crystal; space group; system; method; result
Zr₂TaC; #194; O_C center, 25% O; r2SCAN; "a 3.206 Å; c-axis length 15.46 Å; average bond length at the dopant site (6 nearest neighbors) 2.308 Å; change in cell volume per atom -0.907 %"
InGaAl₂O₆; #8; Cd_In center, 25% Cd; PBE; "a 12.51 Å; unit-cell parameter b 3.095 Å; c-axis length 5.931 Å; average bond length at the dopant site (6 nearest neighbors) 2.246 Å; change in cell volume per atom 0.185 %"